A-La2O3, fluorine–zirconium defect pair (F(O)–Zr(La)), charge +1, spin 1/2, on the O site with 6 La at a mean 2.73 Å, about C1 symmetry, nucleus: La with 7 O at 2.37 to 2.97 Å, 3.57 Å from the atom with the most spin / HSE06 (remark: hardly checked against measurements for such a metal; the isotropic part lacks core polarization) / ¹³⁹La Fermi contact hyperfine coupling -7.61 MHz / ¹³⁹La dipolar hyperfine term A_dip (A∥ = A_iso + 2A_dip) 4.89 MHz